First-principles data

1. w-ZnO:Ca with Ca at 25% of cation sites, (0001) film, equibiaxial strain +2%, one SQS realization (Zn36Ca12O48), single polarization domain: PBEsol (remark: the same calculation in r2SCAN+rVV10 missed its lab check) d33,f along the film normal 16.09 pm/V
2. polar Pca2₁ Hf0.5Zr0.5O2 containing Ba on 6.25% of cation sites together with compensating O-site vacancies on 3.12% of O sites, biaxially strained (0%) (001) film, one Hf15Zr15Ba2O62 special quasi-random supercell, monodomain state, direction 1 the long axis and direction 3 the polar axis, with P measured from fluorite: r²SCAN (remark: not checked against measurements) d33,f along the film normal -4.28 pm/V
3. polar orthorhombic (Pca21) ZrO2 with Ba on 3.12% of the cation sites and Mo on 3.12% of the cation sites, stress-free, one quasi-random Zr30BaMoO64 cell, single domain, axis 1 the long one and 3 along the polarization as counted from fluorite: r2SCAN+rVV10 (remark: not checked against measurements) d33,f of a substrate-clamped film along the c axis -6.80 pm/V
4. w-ZnO:Cd with Cd at 8.33% of cation sites, (0001) film, equibiaxial strain +1%, one SQS realization (Zn44Cd4O48), single polarization domain: r2SCAN+rVV10 (remark: this method missed its lab check) d33,f along the film normal 8.04 pm/V